Ag3AsO3 in R3c, +1.5% biaxial strain in the (0001) plane
functional: DFT-LDA
theoretical smallest direct gap: 2.155 eV